Q: What does r2SCAN+rVV10 give for layered hexagonal (held flat) BeO with Mg on 25% of the cation sites (stress-free, one quasi-random Be36Mg12O48 cell)?
A: The average Bader charge of Be is 1.76 e, the average Bader charge of Mg is 1.74 e and the average Bader charge of O is -1.76 e.